First-principles data

Crystal & Space group & Functional & Result \\
\hline
RhSbO4 & No. 74 & r2SCAN shifted to the HSE06 gap & long-wavelength refractive index 2.14; optical permittivity ε_opt 4.59; n at 589 nm 2.22; Δn(λ → ∞) 0.101; optical anisotropy Δn (589 nm) 0.132; Abbe number Vd 19 \\
Ag2FeCrO4 & P-3m1 & r2SCAN+U shifted to the HSE06 gap & long-wavelength refractive index 2.45; optical permittivity ε_opt 6.02; n at 589 nm 2.62; Δn(λ → ∞) 0.094; optical anisotropy Δn (589 nm) 0.113; direct absorption edge (α = 1 μm⁻¹) 2.85 eV \\